DFT results

Within SevenNet-0 (machine-learned potential), YLaGeO₅ (Pc, no. 7) is found to have a formation energy of -2.93 eV/atom.
A neutral N-site vacancy (V_{N}) in β-TaNO (supercell size: 24 atoms, reference: pure elements) was studied in SevenNet-l3i5 (machine-learned potential), where its formation enthalpy equals 3.09 eV.
Within PBEsol+D3(BJ), the (0001) surface of beta-Si3N4 (P63/m) (7.3 Å film) (remark: doubtful: it includes the strain energy of another functional's geometry) is found to have a surface formation energy of 3.25 J/m^2. Experimentally, Si3N4 (phase not stated) has a mean surface energy of 1.8 J/m² (clean powder surface).
The (1 0 0) facet of AlGa₂As₃ (Imm2, no. 44) (8.1-Å-thick slab) was studied in rSCAN, where its calculated E_g (direct) equals 1.599 eV.
ordered Hf₀.₂₅Ti₀.₅Zr₀.₂₅S₂ (P2/m, no. 10) was studied in DFT (LDA), where its energy of mixing ΔE_mix (reference states: Hf₃ZrS₈ and Ti₃ZrS₈, both in space group P2/m) equals 6.099 meV atom⁻¹.
Within DFT-HSE06, a (11-20) film of In2SbBi (about 7 Å thick ({110} on the underlying cubic axes), with P for the outermost Bi) is found to have a VBM depth below vacuum of 5.08 eV.
GaIn₂ScO₆ (P6̄m2, no. 187) was studied in DFT-PBE, where its formation energy equals -2.10 eV/atom.
Within HSE06@PBE, an ultrathin sheet of ordered Hf₀.₅Zr₀.₅Se₂ (C2/m, no. 12) (2 ML) is found to have a VBM depth below vacuum of 5.88 eV.
Al-site Ge (Ge_{Al}) in ordered MgGa₀.₅Al₁.₅O₄ (R3̄m, no. 166) (1 out of 6) was studied in DFT-PBEsol, where its substitutional energy equals 5.60 eV.
SiGeN₂O (Cc, no. 9) was studied in WC (remark: doubtful), where its hole effective mass (harmonic mean over directions) equals 5.002 m0.
Within PET-MAD-S 1.6 (machine-learned potential), the (11-20) surface of CaHCl (P63/mmc) (7.7 Å film) is found to have a surface formation energy of 0.58 J/m^2.
Within DFT-PBEsol, the (0001) facet of In (P6₃/mmc, no. 194) (8.3-Å-thick slab) is found to have a density of states within about 0.2 eV of the Fermi energy of 0.573 states/eV per atom.